Formula & Space group & System & Method & Formation energy [eV per atom] \\
\hline
Ba$_6$Cm$_2$Mo$_3$O$_{18}$ & R$\bar{3}$ & - & r2SCAN+U & -2.9 \\
GaBeSiBN$_4$ & I$\bar{4}$ & - & DFT-r2SCAN & -1.1 \\
MgTa$_2$F$_{12}$·2H$_2$O & P$\bar{1}$ & without spin polarization & r2SCAN+rVV10 & -2.9 \\
NaBaScWO6 & F-43m & - & DFT-r2SCAN & -3.0 \\
SnBi4Po7 & P-3m1 & - & rev-vdW-DF2 & -0.1 \\
Cu5Be10Co3Ga2O10 & P3m1 & - & DFT-r2SCAN & -1.9 \\
TaReO6 & Cmme & - & DFT-r2SCAN & -2.2 \\
BiIn$_2$Sb & I$\bar{4}$2d & - & r2SCAN+rVV10 & -0.1 \\
SnHgK$_2$Te$_4$ & I$\bar{4}$2m & - & r2SCAN+rVV10 & -0.7 \\
Sb$_2$TeSe$_2$ & Pnma & - & r2SCAN+rVV10 & -0.2 \\
Nb$_4$Pt$_2$N$_3$ & R$\bar{3}$m & - & DFT-r2SCAN & -1.0 \\
Sr$_4$O$_3$ & R$\bar{3}$m & - & rev-vdW-DF2 & -2.4 \\
Al$_8$Pd$_4$Ce & I4/mmm & - & DFT-r2SCAN & -0.7 \\
Ga$_3$BAs$_4$ & Pmn2$_1$ & - & DFT-r2SCAN & -0.3 \\
cubic Os2TaIn & Fm-3m & - & DFT-r2SCAN & -0.1 \\
NbSiP & P4/nmm & - & DFT-r2SCAN & -0.7 \\
Sr$_4$NaSiS$_4$ & I$\bar{4}$ & - & DFT-r2SCAN & -1.9 \\
WHfC$_2$ & R$\bar{3}$m & - & DFT-r2SCAN & -0.5 \\
Pd$_3$TeO$_6$ & Ia$\bar{3}$ & - & DFT-r2SCAN & -0.5 \\
HfRaSe$_3$ & Pnma & - & r2SCAN+rVV10 & -1.9 \\
Fe$_3$Mn$_3$Si$_2$P & P$\bar{6}$2m & - & DFT-r2SCAN & -0.4 \\
AlPt$_2$Sr$_2$ & Immm & - & DFT-r2SCAN & -0.9 \\
MgAl2SiN4 & Pc & - & DFT-HSE06 & -1.4 \\
Ba$_4$SiTe$_2$ & I$\bar{4}$2d & - & r2SCAN+rVV10 & -1.4 \\
PbTi$_4$C$_3$ & R$\bar{3}$m & - & DFT-r2SCAN & -0.8 \\
RhMg$_2$Sb & F$\bar{4}$3m & - & DFT-r2SCAN & -0.3 \\
Ga$_2$Bi$_4$O$_9$ & P2$_1$/c & - & DFT-r2SCAN & -1.5 \\
Mo$_2$NbCuSe$_6$ & P2/m & - & r2SCAN+rVV10 & -0.7 \\
Mo$_2$FeCuO$_8$ & C2/c & - & DFT-HSE06 & -1.7 \\
Ti$_2$Ge$_3$Si & Pmma & - & DFT-r2SCAN & -0.4 \\
HfMgAs$_2$ & R$\bar{3}$m & - & DFT-r2SCAN & -0.9 \\
TcNb$_{15}$C$_{16}$ & I4mm & - & DFT-r2SCAN & -0.5 \\